| formula | symmetry | theory | intensity reflection coefficient at 450 nm [%] | intensity reflection coefficient at 550 nm [%] | intensity reflection coefficient at 633 nm [%] | intensity reflection coefficient at 650 nm [%] |
|---|---|---|---|---|---|---|
| LaNi2P2 | I4/mmm, No. 139 | r2SCAN | 43 | 38 | 50 | 51 |